[r2SCAN meta-GGA] ZrSn2SiO8 [C2/m]: calculated band gap = 2.83 eV
[DFT (PBEsol)] InGaSb2 [Cm]: formation energy per atom = -0.01 eV/atom
[DFT (PBEsol)] CaMg2 [I4/mmm]: formation energy per atom = -0.06 eV/atom [experiment: CaMg2 (Laves phase, P63/mmc): formation enthalpy -40.2 kJ/mol (298 K, Sn solution calorimetry)]
[DFT (PBE)] HfZrCo6B [P4mm], biaxially strained by -3.6% in the (100) plane: c lattice constant = 7.079 Å, crystallographic density Dx = 10.13 g/cm^3, ⟨dNN⟩ = 2.176 Å, minimum first-shell distance around B = 1.856 Å, distance from boron to the furthest atom in its first coordination sphere = 1.980 Å, lattice strain perpendicular to the (100) planes = 2.883 %
[optB88-vdW] Mg5S2Se2Te [I-4m2]: elastic-constant Debye temperature TD = 257.7 K
[WC] wurtzite CdS, [11-20] axis strained by -2.4%, remaining dimensions unchanged: strain-induced change in total energy = 4.123 meV/atom, uniaxial stress (tension positive) = -2.260 GPa
[rev-vdW-DF2] Ge2Ga2O5 [P-3m1]: lowest optical phonon frequency at Γ (imaginary shown as negative) = -157.8 cm⁻¹
[PET-OMAD-S+D3(BJ) (machine-learned potential)] BiSb3S6 [R3m]: modulus of rigidity (Hill average) = 22.84 GPa, Young's modulus (Voigt–Reuss–Hill average) = 58.92 GPa, C11 = 85.68 GPa, C12 = 30.75 GPa, C13 = 33.83 GPa, C33 = 58.20 GPa